Calculated properties

Mg2SnSiAs4 in I-4 by PBEsol+D3(BJ) => mean electron mass 0.10 m_e
NiSbSc2 in #38 by DFT-PBEsol => volume 19.5 Å³/atom